Compound  Case  Theory  Hirshfeld charge q(Pd) [e]  Integrated spin density on the Pd atom (Hirshfeld partitioning)
gaseous Pd(MeCp)(allyl)⁻  doublet, rearranged, anion of: (allyl)(methylcyclopentadienyl)palladium  ωB97X-D3(BJ)  0.50  0.48